Pd$_8$B$_2$As (C2/m) | r²SCAN | reflectance at 450 nm: 49 % | reflectance at 550 nm: 49 % | reflectance at 633 nm: 51 % | reflectance at 650 nm: 52 %
calcium platinum germanide Ca$_2$PtGe$_2$ (P4/mbm) | r²SCAN | average Bader volume of Ca: 13.8 Å³ | average Bader volume of Pt: 29.2 Å³ | average Bader volume of Ge: 23.7 Å³
Ba2Ir3PdSb4 (P-4m2) | r²SCAN | (ρλ)_max (worst transport axis): 52.5 ×10⁻¹⁶ Ω m²
rubidium lithium chloride Rb$_2$LiCl$_3$ (Cmcm) | r2SCAN+rVV10 | formation energy per atom: -2.23 eV atom⁻¹
lanthanum zinc telluride La$_4$ZnTe$_3$ (Cmmm) | HSE06 | theoretical band gap in the presence of spin-orbit coupling: 0.00 eV
yttrium tantalum oxide Y$_5$Ta$_2$O$_{12}$ (C2/m) | r²SCAN | K$_0$: 164 GPa
LaIrPdSn$_2$ intermetallic (P4/nmm), Mössbauer hyperfine parameters of 193Ir | r²SCAN | δ(Ir) relative to metallic Ir: -0.77 mm/s
AuBrF$_6$ (P2$_1$) | r2SCAN+rVV10 | conduction-band effective mass along b: 9.0 m_0 | conduction-band effective mass at 3° from [101]: 10 m_0 | conduction-band effective mass at 24° from [10−1]: 17 m_0
Tl2PbHfS4 (C2/c) | r2SCAN+rVV10 | bulk modulus divided by modulus of rigidity: 1.92 | longitudinal sound velocity v$_L$: 3.31 km/s | sound velocity v$_T$ (shear mode): 1.83 km/s | average sound speed v$_{avg}$: 2.04 km/s | θ$_{Debye}$: 207 K | glass limit of κ$_{lat}$: 0.45 W/m-K
BaCoAtO$_6$ (P312) | r2SCAN+U | shortest Co–O bond length: 1.91 Å | shortest At–O bond length: 2.01 Å | shortest Ba–O bond length: 2.68 Å
ZrHTeBr (R3m) | r2SCAN+rVV10 shifted to the HSE06 gap | theoretical optical absorption onset relative to E$_g$: 0.43 eV | lowest photon energy with direct absorption coefficient α$_{dir}$ ≥ 10 μm⁻¹: 2.49 eV | α$_{direct}$ at λ = 589 nm: 0.00 per μm | ideal solar cell efficiency η (thickness L = 0.5 μm, direct absorption): 10.8 %
C$_{11}$H$_9$Cl$_2$N$_3$O$_5$ (P-1) | r2SCAN+rVV10 shifted to the HSE06 gap | RI at 589 nm (vibration direction 44° from a): 1.55 | principal refractive index at 589 nm (axis inclined 24° to c): 1.91 | n(589 nm, E nearly ⊥ ac): 2.04
barium lanthanum selenide BaLa$_2$Se$_4$ (Cmcm) | r2SCAN+rVV10 | modulus of elasticity in shear: 21.5 GPa | Young's modulus E: 56.4 GPa | Poisson's ratio σ: 0.31 | volumetric mass density: 5.35 g/cc | bulk modulus: 50.4 GPa | universal elastic anisotropy index: 0.50
silver uranium fluoride AgUF$_6$ (R-3) | HSE06 | theoretical band gap: 3.80 eV
La$_5$YSn$_3$ intermetallic (P6$_3$/mcm) | r²SCAN | plasma energy: 2.44 eV | √⟨v_F²⟩: 3.26 ×10⁵ m/s | ρ$_0$ × λ: 29.1 ×10⁻¹⁶ Ω m² | min. plasma freq.: 1.67 eV | highest plasma frequency ω$_p$ in any direction: 3.51 eV | figure of merit ρλ along the optimal transport axis: 15.0 ×10⁻¹⁶ Ω m²
RuRhPt$_2$ intermetallic (Cm) | r²SCAN | Im ε$_{inter}$ at ħω = 3 eV: 15 | Im ε$_{inter}$ at ħω = 5 eV: 4.6
cesium strontium plutonium oxide Cs$_2$SrPuO$_4$ (P2/m) | r2SCAN shifted to the HSE06 gap | principal refractive index at 589 nm (axis inclined 43° to c): 1.88 | b-axis refractive index at 589 nm: 1.96 | RI at 589 nm (vibration direction 25° from a): 2.01
Pt$_2$InSn intermetallic (Pmmn) | r²SCAN | average Bader volume of Pt: 22.7 Å³ | average Bader volume of In: 17.9 Å³ | average Bader volume of Sn: 17.9 Å³
Y3HfRu4 (P4/mmm) | r²SCAN | modulus of elasticity in shear: 61.0 GPa | Young's modulus E: 159 GPa | Poisson's ratio σ: 0.31 | volumetric mass density: 9.40 g/cc | bulk modulus: 137 GPa | universal elastic anisotropy index: 0.44
ordered TlIn$_{0.5}$Al$_{0.5}$Se$_2$ (C2) | r2SCAN+rVV10 | magnitude of C$_Q$(Al): 6.71 MHz | highest Al NQR frequency: 2.00 MHz
C$_{22}$H$_{18}$CuN$_{10}$O$_{14}$S$_4$ (P-1) | HSE06 | max. abs. magnetic moment per Cu atom (within atomic spheres): 0.74 μ_B
MnTeO$_2$ (R-3m) | r2SCAN+U | Im ε$_{inter}$ at ħω = 0.5 eV: 35 | Im ε$_{inter}$ at ħω = 0.75 eV: 33 | Im ε$_{inter}$ at ħω = 1 eV: 39 | Im ε$_{inter}$ at ħω = 1.25 eV: 25 | Im ε$_{inter}$ at ħω = 1.5 eV: 15 | Im ε$_{inter}$ at ħω = 2 eV: 6.4
La6In5Sb (Immm) | r²SCAN | number of 5d electrons per lanthanum atom in filled states: 2.2 | occupied La 5d band centre relative to E$_F$: -1.84 eV | number of 4f electrons per lanthanum atom in filled states: 0.1 | occupied La 4f band centre relative to E$_F$: -1.13 eV | number of 5s electrons per indium atom in filled states: 1.2 | occupied In 5s band centre relative to E$_F$: -5.36 eV
strontium iridium silicide Sr$_2$IrSi (R3m) | r2SCAN+rVV10 | EFG V$_{zz}$ (Si): 4.56 ×10²¹ V/m² | η$_Q$(Si): 0.00